We ran rev-vdW-DF2 on CH3CH(CH3)NCHCHNC(CH)CH3* → CH3CH(CH3)NCCHNC(CH)CH3* + H* on Al/Co-terminated CoAl(110) (remark: this method missed its lab check; the program warned about an electronic state) and found that its intrinsic activation energy of the surface step, from the adsorbed reactant is 0.80 eV.
We ran PBE0-D3(BJ)/SMD//B3LYP-D4 on the reaction of HF2⁻ with Si(OSiH3)(GeH3)2-GeH3 in water, breaking the Si–Ge bond (cluster model of native-oxide-covered SiGe) (microsolvated by 3 extra waters, 1 mol/L etchant, associative route) (remark: this method missed its lab check; no saddle was found, so a constrained structure stands in for it) and found that its free energy of the second transition state (Si–Ge bond breaking) relative to the isolated reactants at 25 °C is 71.8 kJ/mol.